Q: What does DFT-r2SCAN give for an O atom (bonded to 1 In and 2 Ga; 2.92 Å from the defect) at an O vacancy holding one H (charge -1; as H on metal; the missing O was bonded to 4 Ga; nearest metals Ga at 1.7 Å, Ga at 2.0 Å, Ga at 2.2 Å, Ga at 2.2 Å and Ga at 3.3 Å) in amorphous In-Ga-O with In:Ga = 1:2 (remark: not checked against measurements; a learned potential made the glass; it may ionize in a larger cell; metals trap two of the electrons, and in HSE06 such forms are almost never as stable as charge +1; without the cell's charged background, about 0.2 eV higher per unit of positive charge; with the core hole its sign may differ)?
A: The O 1s BE shift (initial state only) vs. mean O BE of the defect-free film is -0.28 eV and the defect-induced initial-state shift in the O 1s binding energy of the same atom is -0.11 eV.

Q: What does r2SCAN with a full core hole give for an O atom (neighbours Zn at 2.06 Å (which has 4 O), In at 2.14 Å (6 O), In at 2.15 Å (6 O), In at 2.20 Å (5 O)) in non-crystalline In–Ga–Zn oxide with [In]:[Ga]:[Zn] = 4:2:3 (quenched structure 1, no defects, broadening of 1 eV, energy axis shifted so the ZnO peak matches experiment) (remark: not checked against measurements; a learned potential made the glass)?
A: The cross section at the 1st of 4 maxima in the O K-edge NEXAFS spectrum is 1.17 Mb, the cross section at the 2nd of 4 maxima in the O K-edge NEXAFS is 0.73 Mb, the peak absorption cross section σ_peak at the oxygen K edge (3rd peak out of 4) is 0.79 Mb and the O K-edge absorption cross section at the 4th of 4 peaks is 0.47 Mb.

Q: What does harmonic transition-state theory on rev-vdW-DF2 give for the formation of Ru(CH3C(O)CHC(CH2)O)(acac)* and H* from Ru(acac)2* on Ru(10-15) (acac: acetylacetonate) (remark: this method missed its lab check on barriers)?
A: The log10 of the forward rate coefficient in s⁻¹ at 200 °C is 10.2, the log10 of the forward rate coefficient in s⁻¹ at 300 °C is 10.5, the log10 of the forward rate coefficient in s⁻¹ at 400 °C is 10.8 and the log10 of the site-normalized backward rate constant in s⁻¹ at unit coverages, 300 °C is 4.0.

Q: What does rev-vdW-DF2 give for Ti(CH3CH(CH3)O)4(NH) adsorbed on N/Ti-terminated TiN(100)?
A: The shortest interfacial Ti–N bond, adsorbate Ti to surface N is 2.12 Å, the shortest Ti_ads–Ti_surf distance is 2.94 Å, the shortest interfacial O–Ti bond, adsorbate O to surface Ti is 1.99 Å, the shortest interfacial N–Ti bond, adsorbate N to surface Ti is 1.95 Å, the length of the C–C bond in the adsorbed state is 1.53 Å and the maximum Ti–O bond distance in the adsorbate is 2.19 Å.

Task: estimate the r2SCAN+rVV10 result for a free-standing (001) film of 8 cation layers cut from polar orthorhombic (Pca21) ZrO2 (polar axis c, with 2 × (O replaced by 2 F) on each face per 27 Å² cell, faces named by its polarization as cut) (remark: not checked against measurements; the film left that phase as it relaxed, and what it became depends on the search).
Answer: cation Bader charge averaged over cation layer 1 (layer 1 at the positive polar face) 2.78 e, cation Bader charge averaged over cation layer 2 (layer 1 at the positive polar face) 2.68 e, cation Bader charge averaged over cation layer 3 (layer 1 at the positive polar face) 2.67 e, cation Bader charge averaged over cation layer 4 (layer 1 at the positive polar face) 2.67 e, cation Bader charge averaged over cation layer 5 (layer 1 at the positive polar face) 2.67 e and cation Bader charge averaged over cation layer 6 (layer 1 at the positive polar face) 2.67 e

Task: estimate the r2SCAN+rVV10 result for one CH4 molecule in hydrogenated amorphous silicon, with 10% H (modelled as H12Si108) (at one cell's bottleneck, in a ring of 11 Si atoms, centred 2.05 Å from the nearest atom of the undisturbed glass, closest contact H to Si 1.78 Å, at the transition state) (remark: a learned potential made the glass; bonds of the glass change; a lower path may be missing).
Answer: harmonic vibrational frequency of the guest's 7th highest mode with the glass atoms frozen 1330 cm-1, harmonic vibrational frequency of the guest's 8th highest mode with the glass atoms frozen 1210 cm-1, harmonic vibrational frequency of the guest's 9th highest mode with the glass atoms frozen 1170 cm-1, harmonic vibrational frequency of the guest's 10th highest mode with the glass atoms frozen 700 cm-1, harmonic vibrational frequency of the guest's 11th highest mode with the glass atoms frozen 570 cm-1 and harmonic vibrational frequency of the guest's 12th highest mode with the glass atoms frozen 430 cm-1

Q: What does B2GP-PLYP-D3(BJ)//ωB97X-D3(BJ) give for the gas-phase electron-impact dissociative ionization Mg(O2CH) + e⁻ → O2CH⁺ (rearranged) + Mg + 2e⁻ (remark: not checked against measurements)?
A: The 0 K thermochemical limit for the reaction is 11.23 eV.

Q: What does B2GP-PLYP-D3(BJ)//ωB97X-D3(BJ) give for the gas-phase dissociative electron attachment e⁻ + MoCp(CO)2(NO) → Mo(CO)2(NO) + Cp⁻ (remark: not checked against measurements; the double hybrid and the other functionals disagree; spin-contaminated)?
A: The 0 K thermochemical limit for the reaction is 4.21 eV.

Q: What does RPBE give for Ir replacing Co (IrCo) in B20 cobalt monosilicide (remark: not checked against measurements)?
A: The lowest eigenvalue of the elastic dipole tensor (positive for lattice expansion) is 7.9 eV, the intermediate eigenvalue of the elastic dipole tensor (positive for lattice expansion) is 7.9 eV and the P1 (elastic dipole principal values ordered P1 ≥ P2 ≥ P3, positive for dilatation of the crystal) is 8.5 eV.

Task: estimate the PBE0-D3(BJ)/SMD//B3LYP-D4 with 12 explicit outer waters result for the acid dissociation [Sc(OH)3(H2O)3] ⇌ [Sc(OH)4(H2O)2]⁻ + H⁺ in water (remark: the same calculation in ωB97M-V/SMD missed its lab check; the method's mean absolute error on like measurements is 2.2 log units).
Answer: negative base-10 logarithm of the acid dissociation constant at 25 °C 9.0

Task: estimate the harmonic transition-state theory on RPBE//rev-vdW-DF2 result for the reaction CCCCC* → CCCC* + C* on Al-terminated RuAl(100) (remark: a much lower path may exist).
Answer: log10 of the forward rate coefficient in s⁻¹ at 200 °C -8.3, log10 of the forward rate coefficient in s⁻¹ at 300 °C -4.5, log10 of the forward rate coefficient in s⁻¹ at 400 °C -1.8 and log10 of the site-normalized backward rate constant in s⁻¹ at unit coverages, 300 °C 4.3

Q: What does a collision-limit estimate on PBE0-D3(BJ) give for the gas-phase reaction Bi(vinyl)3 → Bi(vinyl)2 + vinyl (remark: not checked against measurements)?
A: The log10 of an upper bound on the high-pressure rate constant in s⁻¹ at 200 °C is -5.6, the log10 of an upper bound on the high-pressure rate constant in s⁻¹ at 300 °C is -1.2 and the log10 of an upper bound on the high-pressure rate constant in s⁻¹ at 400 °C is 1.8.

Task: estimate the transition-state theory on r2SCAN on r2SCAN+rVV10 geometries result for one HF molecule in amorphous SiO2 (OH/Si = 1/6, modeled as Si36O75H6) (remark: not checked against measurements; the glass is a bond-switching model; uncertain by an order of magnitude or more; a real film may be far more permeable; in some cells a lower path may be missing).
Answer: log10 of the permeability coefficient in mol/(m·s·Pa) at infinite dilution and 200 °C, median over 5 simulation cells -16.9 and log10 of the permeability coefficient in mol/(m·s·Pa) at infinite dilution and 400 °C, median over 5 simulation cells -16.3

Task: estimate the scalar-relativistic LDA result for the K + Ta system (two neutral atoms in free space) (lowest-energy state found, with respect to the isolated atoms) (remark: not checked against measurements).
Answer: interaction energy at a separation of 0.7 Å 590.5 eV, interaction energy at a separation of 0.8 Å 356.3 eV and interaction energy at a separation of 0.9 Å 219.7 eV

Q: What does ωB97M-V//r2SCAN+rVV10 give for atomic H adsorbed on β-Si3N4(0001) with 6.0 OH and 6.0 NH per nm² (coverage 0.67 per nm²) (remark: not checked against measurements; the surface is metastable, as it has a lower form)?
A: The adsorbate binding energy Eb (more negative = stronger binding) is 0.04 eV and the energy of adsorption from half an isolated H2 molecule is 2.39 eV.

Task: estimate the DFT-HSE06 result for post-perovskite NaIrO3 (r2SCAN-optimized geometry with lattice parameters a < c < b).
Answer: ρλ along the a axis at constant λ 8.26 ×10⁻¹⁶ Ω m², ρ₀λ product along b (constant mean free path approximation) 1860 ×10⁻¹⁶ Ω m², product of bulk resistivity and electron mean free path for current along c, with constant mean free path 17.2 ×10⁻¹⁶ Ω m² and resistivity times electron mean free path (same λ for all states, from the directional mean of the conductivity) 16.7 ×10⁻¹⁶ Ω m²

Task: estimate the r2SCAN+rVV10 result for the reaction SiH2Cl2(g) → SiHCl2* + H* (dissociative adsorption; SiHCl2 goes to the C atom and H to the Si atom) at an atom of a step's edge and the lower terrace's nearest (bare C and bare Si) on otherwise H-terminated 4H-SiC(0001) with bilayer steps (2.62 nm² supercell) (remark: not checked against measurements).
Answer: E_ads before reaction (negative = bound) -0.38 eV and reaction energy relative to the separated reactants -3.26 eV

Task: estimate the ωB97M-V//PBE0-D3(BJ) result for the gas-phase reaction YCp2(NEt2) → YCp2 + NEt2 (remark: not checked against measurements).
Answer: bond-breaking enthalpy at 298 K 354.3 kJ/mol, reaction free energy at 298 K and 1 bar 297 kJ/mol, reaction free energy at 500 K and 1 bar 255 kJ/mol and reaction free energy at 700 K and 1 bar 215 kJ/mol

Task: estimate the DFT-r2SCAN result for the 108 O atoms in amorphous In-Ga-O with In:Ga = 3:1 (quenched sample no. 4, free of defects) (remark: not checked against measurements; a learned potential made the glass).
Answer: initial-state σ(ΔEB) of O 1s across atoms 0.33 eV, most negative O 1s core-level binding-energy shift from the average (initial-state approximation) -0.73 eV and highest initial-state O 1s binding energy minus the mean for the same atoms 0.73 eV

Q: What does DFT-r2SCAN give for Li-Ta co-doped wurtzite AlN with 16.7% Li and 16.7% Ta on the cation sites (zero stress, one Al32Li8Ta8N48 special quasirandom structure (SQS), single-domain) (remark: not checked against measurements)?
A: The elastic stiffness coefficient c11 (Voigt notation) is 283 GPa, the elastic stiffness coefficient c12 (Voigt notation) is 133 GPa, the elastic stiffness coefficient c13 (Voigt notation) is 106 GPa, the elastic stiffness coefficient c33 (Voigt notation) is 173 GPa and the elastic stiffness coefficient c44 (Voigt notation) is 102 GPa.

Q: What does ωB97M(2)//PBE0-D3(BJ) give for the gas-phase reaction BH3(NHMe2) → BH3 + HNMe2 (remark: this method missed its lab check)?
A: The bond-breaking enthalpy at 298 K is 155.2 kJ/mol.

Task: estimate the r2SCAN ΔSCF on r2SCAN+rVV10 geometries result for an Al atom (bonded to 3 Cl) of gaseous aluminium trichloride (AlCl3) (isolated gas-phase molecule) (remark: its lab check passed, but lacked some of these elements; its calibration, in a metal, may not carry over).
Answer: vacuum-referenced Al 2p3/2 core-level binding energy calibrated against one experimental peak 82.64 eV

Task: estimate the LAK on r2SCAN geometries result for an O atom (bonded to 2 In and 1 Zn; 2.56 Å from the defect) at interstitial H (charge +1; as a hydroxyl; nearest metals Zn at 2.3 Å, In at 2.5 Å, Zn at 2.7 Å, Zn at 2.7 Å and Zn at 2.8 Å) in amorphous In-Zn-O with In:Zn = 1:3 (remark: such values missed their lab check; a learned potential made the glass; includes a lasting rearrangement of the glass).
Answer: ¹⁷O quadrupole coupling constant (C_Q) 3.67 MHz

Q: What does transition-state theory on r2SCAN+rVV10 give for the etch step *In + *PH2 + HF(g) → *In-F + PH3(g) (HF turning PH2 into PH3; once the site has reacted with 1 HF) on InP(100)-(2×2), ending in P dimers with one H each (1.39 nm² cell) (remark: not checked against measurements; a spin crossing wasn't calculated; the products lie above the transition state)?
A: The log10 of the rate of passing over the activation barrier in s⁻¹ per available site, gas reactant at 1 Torr, 25 °C is 4.6, the log10 of the rate of passing over the activation barrier in s⁻¹ per available site, gas reactant at 1 Torr, 250 °C is 3.7, the log10 of the rate of passing over the activation barrier in s⁻¹ per available site, gas reactant at 1 Torr, 600 °C is 3.2, the log10 of the rate coefficient in s⁻¹ for crossing the activation barrier from the adsorbed state, 25 °C is 5.3, the log10 of the rate coefficient in s⁻¹ for crossing the activation barrier from the adsorbed state, 250 °C is 8.1 and the log10 of the rate coefficient in s⁻¹ for crossing the activation barrier from the adsorbed state, 600 °C is 9.6.

Task: estimate the ωB97M-V//ωB97X-D3(BJ) result for the gas-phase abstraction Ni(tmeda)Cl2 + H → Ni(tmeda)Cl + HCl (tmeda: tetramethylethylenediamine) (remark: this method missed its lab check on transition metals' reaction enthalpies).
Answer: ΔH_rxn at 298 K -79.9 kJ/mol, free enthalpy of reaction ΔrG at 100 °C and 1 bar -98.4 kJ/mol, free enthalpy of reaction ΔrG at 200 °C and 1 bar -102.8 kJ/mol, free enthalpy of reaction ΔrG at 300 °C and 1 bar -106.8 kJ/mol and free enthalpy of reaction ΔrG at 400 °C and 1 bar -110.5 kJ/mol

Task: estimate the RPBE result for the interface between two C11b WSi2(110) slabs with an interlayer of 7.1 C atoms per nm² (stacking from bottom to top, close-packed rows parallel) (remark: the same calculation in r2SCAN missed its lab check; an idealized interface; the parted faces rebuild; a lower structure may exist).
Answer: work of separation along the weakest cleavage plane 2.86 J/m²

Task: estimate the DFT-r2SCAN result for Ag at the coincidence interface of Cu(111) with N-terminated wurtzite AlN(000-1) (one solute atom per 0.72 nm², matched at 13:9 surface cells, rotated by 13.9°, AlN strained by -2.2% and -2.2%) (remark: not checked against measurements; an idealized interface, with no sites tried inside the AlN).
Answer: E_seg,min (from a bulk Cu substitutional site, negative if bound) -0.35 eV

Q: What does ωB97M-V/C-PCM//B3LYP-D4 give for the cleavage of the Si–N bond of the silicon nitride cluster model Si(OH)3-NHSiF3 by HF in aqueous solution (3 additional explicit water molecules, 1 M etchant, associative mechanism) (remark: this method missed its lab check; ωB97M-V's Si-N barriers are far below those from measured etch rates)?
A: The Gibbs free energy barrier at 25 °C (largest rise from the reactants or any preceding minimum) is 66.9 kJ/mol and the log10 k (Eyring, per bond, k in s⁻¹, 25 °C, 1 M etchant) is 1.1.

Task: estimate the PBE0-D3(BJ)/SMD//B3LYP-D4 result for the aqueous cleavage of the Si-Cl bond of Si(OSiH3)3-Cl (a cluster model of SiO2 with leftover Cl) by HF (microsolvated by 3 extra waters, 1 mol/L etchant, associative route, not the most favorable path found) (remark: this method missed its lab check).
Answer: Gibbs free energy barrier at 25 °C (largest rise from the reactants or any preceding minimum) 59.2 kJ/mol

Task: estimate the r2SCAN-D4//ωB97X-D3(BJ) result for gaseous Ni(MeCp) (name: (methylcyclopentadienyl)nickel).
Answer: vertical ionization energy 6.35 eV

Q: What does r2SCAN+rVV10 give for the ligand transfer F* + Hacac → acac* + HF, which hands acac to the added Al atom (originally bonded to 5 F) on (01-12) face of α-AlF3 after addition of one AlF3 formula unit (1.92 nm² supercell) (remark: this method missed its lab check on barriers; a higher saddle may lie on the way; a lower path may exist; the barrier may be largely the molecule's release from another site; the saddle may be that of another motion)?
A: The Ea from the adsorbed state is 1.88 eV, the energy of the transition state relative to the isolated reactants is -0.45 eV, the reverse activation energy from the adsorbed products is 1.09 eV and the max_(i<j) (Ej − Ei) along the reaction path, including desorption is 1.88 eV.

Task: estimate the PBE0-D3(BJ)//ωB97X-D3(BJ) result for the gas-phase dissociative ionization e⁻ + TiCl2(OMe)2 → TiCl(OMe)2 + Cl⁺ + 2 e⁻ (remark: not checked against measurements).
Answer: 0 K thermochemical limit for the reaction 17.07 eV